Calculated properties

With HSE06, we obtain for Ba2 O3 Pd1 [No. 71] a calculated band gap of 1.68 eV.

With r2SCAN, we obtain for Eu1 O6 S2 Sr1 [No. 6] a volume of 14.0 Å³ per atom.

Calculations on Na2Mn(SO4)F2 [C2/m] with r2SCAN yield a calculated least direct gap of 3.82 eV.

With PBE, we obtain for B2 H7 K1 [No. 5] (spin-paired calculation) a calculated band gap of 5.90 eV.

Calculations on Pd2OCl2 [I41/amd] with PBE yield a formation energy of -0.47 eV per atom.

With PBE, we obtain for Bi1 Li4 Sb1 Tl2 [No. 166] a net magnetic moment of 0.00 μB per atom.

With PBE, we obtain for Ba1 I8 [No. 10] a net magnetic moment of 0.00 μB per atom.

With r2SCAN, we obtain for Li1 Lu5 S8 [No. 2] a volume of 22.7 Å³ per atom.